When Ru₂Cu in R32 is calculated with DFT-r2SCAN, the density ρ is 11.31 g/cm³, the mean nearest-neighbour distance is 2.606 angstrom, the unit cell dimension a is 4.622 angstrom, the unit cell dimension c is 12.65 angstrom and the average distance from the Cu site to its 12 nearest neighbors is 2.638 angstrom.

When Mo₃W₂Al in P4/mmm is calculated with DFT-r2SCAN, the resistivity ρ at 300 K is 63.6 μΩ·cm.

We ran OFR2 on Cu3Au-type AuAg₃ (remark: doubtful) and found that its electronic DOS in a window of about ±0.2 eV centered on the Fermi energy is 0.303 states/eV per atom and its average Fermi velocity is 10.81 10⁵ m/s.

When Sc₂PbHfO₆ in R3 is calculated with DFT-PBEsol (remark: without LO-TO splitting), the maximum zone-center phonon frequency (no LO-TO splitting) is 661 cm⁻¹.

When Na₂HfZr₃N₆ in Cm is calculated with MACE-MPA-0 (machine-learned potential), the G_H is 68.31 GPa, the Young's modulus (Voigt–Reuss–Hill average) is 172.7 GPa, the max. Γ phonon freq. (computed cell) is 593.3 cm⁻¹, the mixing enthalpy with respect to P3̄m1 NaHf₂N₃ and P3̄m1 NaZr₂N₃ is 2.555 meV atom⁻¹, the isotropic Poisson ratio (VRH) is 0.264 and the longitudinal sound velocity v_l (polycrystalline) is 5.900 km/s.

When In₅Ga₂As₇ in R3m is calculated with DFT-r2SCAN, the atomic volume is 26.9 Å3/atom.

When ScNaSSe in R3m (using the ScAgSSe cell parameters) is calculated with DFT-r2SCAN, the computed direct band gap is 2.593 eV.

When Hg4S3Se in Pmm2 is calculated with DFT-PBEsol, the heat of formation is -0.20 eV/atom.